Calculated properties

Q: What does PBEsol give for tetragonal Ba₂ZnF₆ [I4/mmm] (remark: doubtful)?
A: The hole effective mass mh* harmonically averaged over directions is 4.841 m₀.

Task: estimate the MACE-MPA-0 (machine-learned potential) result for tetragonal Mg₅Zr₃ [I4/mmm] ((001) plane strained biaxially by -4.5%).
Answer: E(ε) − E(0) 30.93 meV atom⁻¹ and average of the two in-plane principal stresses (tension taken as positive) -5.412 GPa